Calculated properties

According to r2SCAN+rVV10, LiCuF6 in R-3 has a net magnetization of 0.00 Bohr magnetons per atom.